DFT results

Ta(N(CH3)2)N adsorbed on N-terminated ε-TaN(10-11)
functional: rev-vdW-DF2
net Bader charge on the adsorbate: 0.20 e
work function change on adsorption (one adsorbate per 1.12 nm²): -0.62 eV
highest harmonic wavenumber of the adsorbate: 3006 cm-1

monolayer MoS₂ with an adsorbed Fe_2 cluster, adsorbed without reacting with the surface
functional: r2SCAN+rVV10
remark: this method missed its lab check; rests on an intact structure that is metastable against reacting with the surface
energy of the heaped or upright form less the flat-lying form: 0.52 eV

aqueous cleavage of the Si-H bond of Si(OH)-H on an edge of a ten-atom cage cut from silicon and capped with H, as on a (100) face (a cluster model of silicon) by HF, with 3 extra explicit water molecules and 1 M etchant, via an associative route
functional: PBE0-D3(BJ)/SMD//B3LYP-D4
remark: this method missed its lab check
Gibbs energy barrier at 25 °C (largest rise from the reactants or any minimum reached first): 60.4 kJ/mol
log10 of the Eyring rate per bond in s⁻¹ (25 °C, 1 mol/L of etchant): 2.2

N-doped m-Hf₀.₅Zr₀.₅O₂ (P21/c), 6.25% of anion sites substituted, with 3.12% compensating O vacancies, fully relaxed Hf₁₆Zr₁₆O₅₈N₄ supercell, one special quasi-random structure
functional: HSE06
mean static permittivity (at fixed strain): 17.9
lowest principal static permittivity (at fixed strain): 15.8
middle principal static permittivity (at fixed strain): 18.8
highest principal static permittivity (at fixed strain): 19.0

isolated neutral B–Co diatomic system, head-on approach along the lowest potential curve found, at the stated c.m. energy
functional: scalar-relativistic r2SCAN
remark: not checked against measurements
distance of closest approach (at 300 eV): 0.497 Å
distance of closest approach (at 1000 eV): 0.3148 Å
distance of closest approach (at 3000 eV): 0.1939 Å

clean GaN (10-10), reaction SiH4(g) → SiH3* + H* (dissociative adsorption; SiH3 goes to the N atom and H to the Ga atom) at two bonded surface atoms (bare Ga and bare N), 1.32 nm² simulation cell
functional: ωB97M-V//r2SCAN+rVV10
remark: not checked against measurements
adsorption energy before reaction (negative if bound): -0.49 eV
reaction energy (from the separated reactants to the product): -2.60 eV

Mg-doped tetragonal (P42/nmc) Hf₀.₅Zr₀.₅O₂ with Mg on 3.12% of cation sites and compensating vacancies on 1.56% of O sites, on a (001) polar-phase template at -2% epitaxial strain, in its own energetically favored orientation, one Zr₁₆Hf₁₅MgO₆₃ quasirandom configuration
functional: r²SCAN
remark: not checked against measurements; the tetragonal cell is distorted, and is tetragonal only on average
mean optical permittivity: 4.81

bare Rh(111), surface Rh atom (bonded to 9 Rh, and to Ru of the adsorbate; level with the adsorbate-free surface's top heavy atom; one of 2 alike) beside intact adsorbed Ru(EtCp)2, coverage 1.01 per nm²
functional: r2SCAN on r2SCAN+rVV10 geometries
remark: partly dissociated, with a bond stretched by over 18%
Bader charge of Rh (ground state): -0.07 e
Bader charge of Rh (with the core hole, counting its charge): -0.18 e
range of the initial-state Rh 3d5/2 shifts over the like atoms (highest less lowest): 0.08 eV

single Ru adatom on a pseudomorphic Pt bilayer on Ru(0001)
functional: PBEsol
remark: the same calculation in r2SCAN+rVV10 missed its lab check on metal adatoms; the adatom is metastable, as it's lower once it enters or rearranges the surface; the added element's arrangement is assumed
adsorption energy from the free atom (negative if bound): -5.022 eV

isolated neutral Y–Pb diatomic system, for the lowest-energy unrestricted determinant found
functional: scalar-relativistic MP2
remark: unlike r2SCAN's
net number of unpaired spins (2.4 Å apart): 3
net number of unpaired spins (2.6 Å apart): 3

adsorbate-free Cu(111), Br atom (bonded to Hf, and to Cu of the surface; one of 2 alike) of intact adsorbed HfBr4, coverage = 1.14/nm2
functional: RPBE ΔSCF on r2SCAN+rVV10 geometries
remark: not checked against measurements
core-level Br 3d5/2 binding-energy shift (relative to Br bonded to Hf in gaseous HfBr4, after adding the adsorbate-free surface's work function): -2.43 eV

the Al adatom on Al/Cu-terminated C2/m CuAl(001), ideal cut, lowest-energy termination, cell with β = 125°
functional: PBEsol
remark: not checked against measurements
effective formation energy (against the bulk, stoichiometric crystal at 300 °C): 0.41 eV

amorphous oxide with a metal composition of In:Ga:Zn = 3:2:1, O atom (bonded to 4 In at 2.06 to 2.18 Å), quenched sample no. 1, free of defects
functional: LAK on r2SCAN geometries
remark: such values missed their lab check; a learned potential made the glass
quadrupole coupling C_Q of ¹⁷O: -1.95 MHz

amorphous oxide of In and Ga in the atomic ratio 1:1, O atom (bonded to 2 In and 2 Ga; 2.82 Å from the defect) at an O vacancy holding one H (charge +1; as H on metal; the missing O was bonded to 3 In; nearest metals In at 2.0 Å, In at 2.2 Å, In at 2.5 Å, Ga at 3.4 Å and In at 3.4 Å)
functional: LAK on r2SCAN geometries
remark: such values missed their lab check; a learned potential made the glass
quadrupole coupling C_Q of ¹⁷O: 2.55 MHz

Al₂Ti (Cmmm), paired Al and Ti vacancies, with b the longer of the a and b axes
functional: r²SCAN
remark: not checked against measurements; uses lower magnetic states in which it wasn't relaxed
binding energy (positive if they attract) (Al vacancy and Ti vacancy): 0.14 eV

lone Mo adatom on the Cr-alloyed W(110) surface, with Cr in 25% of top-layer sites
functional: transition-state theory on RPBE with PBEsol's prefactor
remark: not checked against measurements; the slab's magnetism may be an artefact; the added element's arrangement is assumed
rate per path of hopping in the easiest direction (25 °C): 9.6e-09 s⁻¹
rate per path of hopping in the easiest direction (100 °C): 0.00012 s⁻¹
rate per path of hopping in the easiest direction (250 °C): 5.4 s⁻¹
rate per path of hopping in the easiest direction (400 °C): 2100 s⁻¹

silylated SiO₂ (α-cristobalite, (101) face) with 2.4 –OSi(CH₃)₃ and 2.4 residual OH per nm², C atom (in a molecule with no bond to the surface; bonded to O and 2 C; one of 2 alike) of intact adsorbed acetylacetone (enol), coverage = 0.61/nm2
functional: r2SCAN+rVV10
remark: one of several forms of this termination; at best metastable, as a reacted form is lower
bond length C-O: 1.27 Å
shortest bond length C-C: 1.42 Å
longest bond length C-C: 1.48 Å
height above the adsorbate-free surface's top heavy atom: -0.5 Å

beta-Ga2O3 (C2/m), As on O's site, on the O site with 4 Ga neighbours at a mean 2.01 Å, net spin 0 μB at charge +5 and 1 μB at charge +4
functional: DD-r2SCAN
remark: it has rearranged away from the named sites; the same atoms are lower as another defect; one charge is never the lowest (negative U); an unsure charge correction
transition level above valence band (+5/+4): 3.08 eV
transition level below conduction band (+5/+4): 2.46 eV

(111)-oriented polar orthorhombic HfO₂ (space group Pca2_1) between short-circuited nitrogen-terminated WN(0001) electrodes, 6 cation layers, mismatch taken up by straining the NiAs-type WN, abrupt interfaces, no domain walls, P = 0 taken at cubic fluorite
functional: HSE06 band edges on the r2SCAN+rVV10 line-up
remark: this method missed its lab check; the electrode is strained by up to 5.0%; an electrode reconstructed
electron barrier (interface that the polarization points away from): 2.50 eV
electron barrier (interface that the polarization points toward): 3.36 eV
hole barrier (interface that the polarization points away from): 3.61 eV
hole barrier (interface that the polarization points toward): 2.75 eV

isolated neutral Ir–Pb diatomic system, for the lowest-energy unrestricted determinant found
functional: scalar-relativistic MP2
remark: unlike r2SCAN's
net number of unpaired spins (0.45 Å apart): 3

Zr (P63/mmc), Ni on Zr's site
functional: r²SCAN
magnetic moment of Ni: 0.0 μB
relaxation volume: -15.5 Å³
shortest Ni-Zr distance: 3.03 Å

amorphous HfO₂ film surface with an areal OH density of 6.7/nm², reaction O-H* + Hf(OtBu)4 → O-Hf(OtBu)3* + tBuOH (Hf(OtBu)4 = tetrakis(tert-butoxo)hafnium) at a full inhibitor layer of trimethoxy(propyl)silane (bound by Si(nPr)(OMe)3 + H* → SiC5H13O2* + CH4O; 2.5 per nm²), 1.19 nm² periodic slab model
functional: rev-vdW-DF2//r2SCAN+rVV10
remark: not checked against measurements; crowded by its periodic images; from a constrained structure, not a true saddle; one patch of a glass that a learned potential made
activation barrier (from the adsorbed state): 4.83 eV

the fourth transition state in the aqueous oxidation of the Si-Si bond of Si(SiH3)2F-SiH3 (a cluster model of silicon) by HO2⁻, 3 further explicit waters, etchant at 1 mol/L, multistep oxidation; at this point: Si-O forms, Si-Si breaks, O-O breaks and H transfer
functional: B3LYP-D4/C-PCM
Si-Si distance (bond to the leaving group): 2.479 Å
magnitude of the imaginary frequency: 391 cm-1

thermal atomic layer deposition of iridium on the Ir(211) surface from IrCp(C2H4)2 followed by O₂ and then H₂, doses: 10 Pa for 2 s then 100 Pa for 10 s then 100 Pa for 10 s, with 5 s purges
functional: a mean-field microkinetic model on rev-vdW-DF2 (worse than guessing on published processes)
remark: this model missed its lab check; every site acts as a step edge in the model; the precursor already loosens a ligand as it lands; the model has no sink for the precursor's carbon, so any that stays limits growth; no sign that the precursor is stable; the precursor may go on decomposing, so the real window may end far lower; the film may be impure; by-products leave only because the model's crowding weakens their binding; near this end, the outcome rests on a by-product's vapour pressure, which is very unsure; near this end, etching may be this functional's error
highest temperature of the ALD window (scanned from 50 to 400 °C): 375 °C

Sr-substituted polar orthorhombic HfO₂ with Sr on 3.12% of cation sites and 1.56% of the O sites vacant to compensate it, on a (111) polar-phase template at +1% epitaxial strain, in its own energetically favored orientation, one Hf₃₁SrO₆₃ quasirandom configuration
functional: PBEsol
remark: not checked against measurements
shortest edge of the pseudocubic cell: 5.044 Å
middle edge of the pseudocubic cell: 5.081 Å
longest edge of the pseudocubic cell: 5.262 Å

antipolar orthorhombic (Pbca) ZrO2 with Sc on 3.12% of the cation sites and Ta on 3.12% of the cation sites, stress-free, one quasi-random Zr30ScTaO64 cell
functional: r2SCAN+rVV10
volume per cation site: 33.50 Å³

gaseous Cu(HCOO)(acac), acac: acetylacetonate
functional: ωB97M-V//ωB97X-D3(BJ)
ground-state spin multiplicity: 2

underdense amorphous InGaZnO₄ of density 5.53 g/cm³, In atom (with a share of the trapped electrons; neighbours O at 2.13, 2.17, 2.21 and 2.27 Å; nearest metal In at 2.76 Å; 2.05 Å from the defect) at an O vacancy (charge 0; the missing O was bonded to 4 In; nearest metals In at 2.0 Å, In at 2.1 Å, In at 2.5 Å, In at 2.5 Å and Ga at 3.5 Å)
functional: r2SCAN ΔSCF
remark: not checked against measurements; a learned potential made the glass
core-level In 3d binding-energy shift (relative to its element's mean in the defect-free film): -0.05 eV

unsupported (100) thin film of brookite-phase TiO₂ with 6 cation layers, indexing cell 9.2 Å × 5.4 Å × 5.1 Å, H₂O uptake of 4 per 28 Å² per side
functional: one-shot HSE06 on r2SCAN+rVV10 orbitals and geometries
remark: not checked against measurements; some molecules are loosely bound and turn easily; sensitive to the arrangement of H
change in ionisation energy from the bare film (from the bulk band edge, mean of both faces): -1.39 eV

HF/diamond(111) with 1 ML of H atop the surface C atoms, non-dissociative adsorption, θ = 1.14 nm⁻²
functional: rev-vdW-DF2//r2SCAN+rVV10
remark: not checked against measurements
adsorption energy (negative if bound): -0.10 eV

amorphous Al₂O₃ film surface with an areal OH density of 7.2/nm², reaction MoCl5 → MoCl4* + Cl* at a full inhibitor layer of methanethiol (bound by MeSH + OH* → CH3S* + H2O; 4.5 per nm²), 1.11 nm² periodic slab model
functional: rev-vdW-DF2//r2SCAN+rVV10
remark: not checked against measurements; from a constrained structure, not a true saddle; one patch of a glass that a learned potential made; the slab has a lower form
transition-state energy (relative to the separated reactants): 0.68 eV
activation barrier (from the adsorbed state): 2.10 eV
shift of the transition-state energy by the inhibitor (inhibited less uninhibited surface, each at its best site): 2.10 eV

HBr adsorbed on bare Ti-terminated TiN(111), coverage 1.08 per nm², reacted: split into Br (on Ti) and H (on Ti), 1 Br-H bond opened
functional: r2SCAN+rVV10
remark: this method missed its lab check; the slab's magnetism is unchecked; the slab's magnetism is probably much exaggerated; other products may be lower
reactive adsorption energy from the gas (negative if exothermic): -4.60 eV